Q: What does r2SCAN molecular dynamics give for the recoil ejection of TiCl from the surface of initially clean TiN(100) with 5.6 Cl atoms added per nm² (kick along the outward normal to the group TiCl as a whole, which has 5 Ti-N bonds to the surface and whose Ti lies 2.25 Å below the highest atom, 0.71 nm² cell at 0 K, one trajectory after a recoil of 8.294 eV)?
A: The magnetisation integrated within the TiCl group's atomic spheres at t = 13.46 fs is 0.00 μ_B, the magnetisation integrated within the TiCl group's atomic spheres at t = 24.62 fs is 0.68 μ_B, the magnetisation integrated within the TiCl group's atomic spheres at t = 39.5 fs is 1.24 μ_B, the magnetisation integrated within the TiCl group's atomic spheres at t = 59.07 fs is 1.63 μ_B, the magnetisation integrated within the TiCl group's atomic spheres at t = 87.14 fs is 1.81 μ_B and the magnetisation integrated within the TiCl group's atomic spheres at t = 118.01 fs is 1.80 μ_B.